First-principles data

Formula & Symmetry & Theory & Hole mass (along c) [m_e] & Hole mass (along a) [m_e] \\
\hline
Ra2ZnP2 & Ibam & r2SCAN+rVV10 & 0.18 & 2.1 \\